Simulation summary

compound & symmetry & case & theory & remark & highest optical phonon frequency at Γ [cm^-1] \\
\hline
orthorhombic Cd₃STe₂ & Imm2 & ε_biax = -3% in the (001) plane, all other strains zero & AM05 & without LO-TO splitting & 298 \\
LiAuH2 & R-3m & -1% uniaxial strain along [11-20] & hybrid DFT (HSE06) & without LO-TO splitting & 2038 \\